First-principles data

| Compound | Symmetry | Case | Method | Remark | Result |
|---|---|---|---|---|---|
| O(2×2)/Ru(0001) surface with hcp-site O at 1/4 ML coverage | - | Br atom (bonded to 3 Ru of the surface; one of 2 alike) of reacted Br2 (split into 2 × Br (on Ru)), surface concentration Γ = 0.99 nm⁻² | r²SCAN+rVV10 | other products may be lower | smallest r(Br–Ru) to a substrate atom 2.58 Å; maximum bond length r$_{max}$(Br–Ru_surf) 2.65 Å; height h above the top non-H atom of the adsorbate-free slab 1.0 Å |
| a free-standing (100) film of 6 cation layers cut from β (C2/m) Ga2O3 | - | indexed on a 12.2 × 3.0 × 5.8 Å cell, 2×1 cell, with 2 × (O replaced by 2 F) on each face per 35 Å² cell | r²SCAN+rVV10 | not checked against measurements | layer-averaged bond length for cation layer 1 (layer 1 outermost, both faces averaged) 1.871 Å; layer-averaged bond length for cation layer 2 (layer 1 outermost, both faces averaged) 1.931 Å; layer-averaged bond length for cation layer 3 (layer 1 outermost, both faces averaged) 1.930 Å |
| otherwise clean Si(001)-2×1, strained by +3.0% in its plane | - | reaction Cl* + H* → HCl(g) (recombinative desorption) at the two atoms of one dimer (Si-Cl and Si-H), 2.51 nm² cell | RPBE//r²SCAN+rVV10 | not checked against measurements; a bare dimer is flat rather than buckled in some state; on this stretched face a flat dimer may be lower | net reaction energy to the desorbed, separated products 2.49 eV |
| titanium monosilicide (110) surface | Pnma | outer planes as cut: Si/Ti/Ti/Si at depths of 0.0/0.4/0.9/1.3 Å, axes: 6.5 × 3.6 × 5.0 Å | r²SCAN+rVV10//rev-vdW-DF2 | not checked against measurements | workfunction 4.39 eV |
| H-terminated Si$_{0.5}$Ge$_{0.5}$(100)-(2×1) (one H per dimer atom) | - | surface Si atom (bonded to H, Si and Ge, and to O of the adsorbate; level with the adsorbate-free surface's top heavy atom) beside reacted SOCl2 (split into ClOS (on Si) and Cl (on Ge)), surface concentration Γ = 0.82 nm⁻² | r²SCAN+rVV10 | one random arrangement of the alloy; other products may be lower | r(Si-H) 1.49 Å; length of the Si–Si bond 2.34 Å; r(Si-Ge) 2.39 Å; bond length between surface Si and adsorbate O 1.68 Å |
| non-crystalline In–Ga–Zn oxide with [In]:[Ga]:[Zn] = 1:1:2 | - | O atom (of a hydroxyl; neighbours Ga at 1.85 Å (which has 4 O), In at 2.16 Å (5 O); H at 0.990 Å; 0.99 Å from the defect) at interstitial H (charge +1; as a hydroxyl; nearest metals Ga at 2.4 Å, Ga at 2.6 Å, In at 2.8 Å, Zn at 3.1 Å and In at 3.3 Å) | r²SCAN | not checked against measurements; a learned potential made the glass; without the cell's charged background, about 0.2 eV higher per unit of positive charge; with the core hole its sign may differ | initial-state oxygen 1s core-electron binding energy minus its mean value in the film without defects 0.88 eV; defect-induced initial-state shift in the O 1s binding energy of the same atom 1.46 eV |
| Pt | Fm-3m | free-standing 0.78 nm thick (100) film, 4 atomic layers | PBEsol | - | optimized spacing between layers 1 and 2, counted from the top surface 1.899 Å; optimized spacing between layers 2 and 3, counted from the top surface 1.931 Å; optimized spacing between layers 3 and 4, counted from the top surface 1.899 Å |
| an extra Ge atom in amorphous Si3N4 | - | charge +2, Fermi level at mid-gap, mean over cells' lowest sites | r²SCAN+rVV10 on r²SCAN geometries | not checked against measurements; a learned potential made the glass; the guest binds to a flaw of the glass in some cells | formation energy with μ_Ge = E(bulk Ge) 2.78 eV; incorporation energy relative to an isolated Ge atom -1.28 eV |
| gas-phase ligand-exchange reaction NbBr$_5$ + Al(CH$_3$)$_2$Cl → NbBr$_4$Cl + Al(CH$_3$)$_2$Br | - | - | CCSD(T)//ωB97X-D3(BJ) | not checked against measurements | molar reaction enthalpy Δ$_r$H at T = 298 K 2.8 kJ/mol |
| gaseous NbEtF4⁻ | - | doublet, anion of: ethyltetrafluoroniobium | ωB97X-D3(BJ) | - | largest angle subtended at Nb by two F atoms 178 degrees |
| bare α-MoO3(010) | - | ligand transfer O* + SOCl2 → O-SOCl* + Cl*, which hands Cl to a top Mo atom (originally bonded to 6 O), 1.29 nm² cell | HSE06-D3(BJ)//r²SCAN+rVV10 | not checked against measurements; the slab may be too thin | pre-reaction adsorption energy, negative for a bound state -0.32 eV; reaction energy relative to the separated reactants 1.43 eV |
| AlBr$_3$ adsorbed on the Al-terminated Al$_3$Ta(110) surface | - | - | rev-vdW-DF2 | - | smallest bond length between Al of the adsorbate and Ta of the surface 2.69 Å; shortest Al-Al bond length at the adsorbate/surface interface 2.88 Å; smallest bond length between Br of the adsorbate and Al of the surface 2.59 Å; longest Al-Br bond length in the adsorbate 2.50 Å |